First-principles data

Hf2ZrTiO8 (Pm), +2% uniaxial strain along [001] by DFT (r2SCAN) => calculated bandgap energy 3.9 eV
Ti4Ga2Sn5Ge (Cm) by AM05 => calculated bandgap energy 0.0 eV
Ag3PSe4 (Pmn2_1) by SOGGA11-X => calculated bandgap energy 3.2 eV
Bi4Ga4CdSe (R3m), at p = 2 GPa by hybrid DFT (HSE06) => calculated bandgap energy 0.0 eV
Ni5USi3 (P4/mmm) by HSE03 => calculated bandgap energy 0.0 eV
BiMg4Se2Cl (I4/mmm) by hybrid DFT (HSE06) => calculated bandgap energy 1.4 eV
Al2NiS4 (C2/m), same cell size and shape as NiCr2S4 by PBEsol+DMFT => calculated bandgap energy 0.0 eV
RuAl3 (P63/mmc), +2% biaxial strain in the (11-20) plane, other dimensions held by vdW-DF3-opt2 => calculated bandgap energy 0.0 eV
B20 AlPd by hybrid DFT (HSE06) => calculated bandgap energy 0.0 eV
Sn2Cd2SiO8 (C2/m) by hybrid DFT (HSE06) => calculated bandgap energy 2.6 eV
W3VHf2 (P4/mmm), same cell size and shape as Ta2VW3 by hybrid DFT (HSE06) => calculated bandgap energy 0.0 eV
SnSO3 (P21/m) by DFT (PBEsol) => calculated bandgap energy 2.7 eV
MoTa2Ge2Si4 (C2), at p = 3 GPa by DFT (PBEsol) => calculated bandgap energy 0.0 eV
Ga3PtRu2 (P4/mmm) by WC => calculated bandgap energy 0.0 eV
Pd6In2SnSb (P-6m2) by hybrid DFT (HSE06) => calculated bandgap energy 0.0 eV
ZnCd2PbSe4 (Cm), (010) plane strained biaxially by +0.8% by SCAN+rVV10 => calculated bandgap energy 0.5 eV